| Crystal | System | Functional | Remark | Result |
|---|---|---|---|---|
| clean (110) facet of W | reaction MoCp2H2 → C10H11Mo* + H* (by C-H scission; MoCp2H2 = bis(cyclopentadienyl)dihydridomolybdenum) at a full inhibitor layer of acetic acid (bound by AcOH → C2H3O2* + ½ H2; 7.4 per nm²), simulation cell cross-section 1.48 nm² | optB88-vdW//r2SCAN+rVV10 | not checked against measurements; from a constrained structure, not a true saddle | apparent activation energy relative to the separated reactants 7.47 eV; barrier height measured from the adsorbed state 8.08 eV |
| methylated amorphous SiO2 (a model of SiOCH), with 2.8 Si-CH3 and 1.4 OH per nm² | reaction [C4H12NSi]* + Ru(acac)2(CO)2 → [C4H12NSi]Ru(acac)2(CO)* + CO (Ru(acac)2(CO)2 = bis(acetylacetonato)dicarbonylruthenium) at a full inhibitor layer of bis(dimethylamino)dimethylsilane (bound by SiMe2(NMe2)2 + H* → SiC4H12N* + C2H7N; 0.7 per nm²), 1.45 nm² cell | rev-vdW-DF2//r2SCAN+rVV10 | not checked against measurements; one patch of a glass that a learned potential made; the slab may have a lower form | apparent activation energy relative to the separated reactants 1.53 eV; barrier height measured from the adsorbed state 2.25 eV; ΔE, separated reactants → adsorbed products 0.41 eV; E(separated products) − E(separated reactants) 0.54 eV |
| clean (0001) facet of Ru | reaction Ru(PhEt)(Et-chd) → Ru(PhEt)* + Et-chd* (Ru(PhEt)(Et-chd) = (1-ethyl-1,4-cyclohexadiene)(ethylbenzene)ruthenium) at a full inhibitor layer of aniline (bound by aniline → C6H6N* + ½ H2; 1.9 per nm²), simulation cell cross-section 1.57 nm² | r2SCAN+rVV10 | not checked against measurements; an unconfirmed saddle; the inhibitors move aside, over an unknown barrier | apparent activation energy relative to the separated reactants 1.23 eV; barrier height measured from the adsorbed state 2.39 eV; inhibitor-induced shift in transition-state energy (inhibited minus uninhibited surface, each at its best site) 3.34 eV |
| amorphous HfO2 with 6.7 OH per nm² | reaction O-H* + HfCp2Me2 → O-Hf(C5H5)Me2* + CpH (HfCp2Me2 = bis(cyclopentadienyl)dimethylhafnium) at a full inhibitor layer of aniline (bound by aniline + OH* → C6H6N* + H2O; 4.2 per nm²), 1.19 nm² cell | optB88-vdW//r2SCAN+rVV10 | not checked against measurements; from a constrained structure, not a true saddle; one patch of a glass that a learned potential made | apparent activation energy relative to the separated reactants 5.05 eV; barrier height measured from the adsorbed state 5.90 eV; inhibitor-induced shift in transition-state energy (inhibited minus uninhibited surface, each at its best site) 5.14 eV |